First-principles data

Q: What does HISS give for the (001) surface of NaFeF3 (space group Pnma) (8.1 Å film)?
A: The electron affinity is 1.82 eV.

Task: estimate the r2SCAN-L result for a Sb_Ge center (site 2 of 8) in monoclinic Ni5Co3Ge8 (space group #6) (substitution level 1/16) (remark: doubtful: it includes the strain energy of another functional's geometry).
Answer: substitution energy 0.32 eV